compound; symmetry; system; method; remark; A_iso(¹⁷⁷Hf) [MHz]; ¹⁷⁷Hf anisotropic hyperfine parameter b (A∥ = a + 2b) [MHz]
HfO2; Pca21, #29; missing O atom (v_O), charge -1, spin 1/2, on the O site with 4 Hf at a mean 2.18 Å, about C1 symmetry, nucleus: Hf with 6 O at 2.05 to 2.23 Å, 3.22 Å from the atom with the most spin; HSE06; "hardly checked against measurements for such a metal; the electron may be partly the host's own; the orbital term is left out, and may be large; the isotropic part lacks core polarization"; 4.46; 5.82